First-principles data

crystal & case & functional & remark & initial-state energy relative to an isolated neutral dangling bond, gas-phase H$_{2}$ and a hole at the valence-band maximum of InAs [eV] & E$_{saddle}$ w.r.t. isolated dangling bond (q = 0) + H$_{2}$(g) + hole at the InAs VB edge [eV] & product-state energy referenced to the neutral dangling bond alone, gaseous H$_{2}$ and a hole at the valence band edge of InAs [eV] \\
\hline
In dangling bond with two As and one O back bonds near the interface between HfO$_{2}$ and In-terminated InAs(001) & 0.3 Å into the InAs from interface 1, the upper cation-terminated (001) face of InAs against HfO2, total charge +1, reaction: In-H + H in a bond of the channel → bare In + H2 & r²SCAN & one path at one site in one model; the bonds that change differ from those named; not checked against measurements & -0.44 & 0.30 & -0.62 \\